optB88-vdW predicts that MoWS2Se2 in Cm has a mh* (harmonic average over directions) of 0.797 mₑ.
optB88-vdW predicts that rock-salt BaTe has a mh* (harmonic average over directions) of 0.371 mₑ.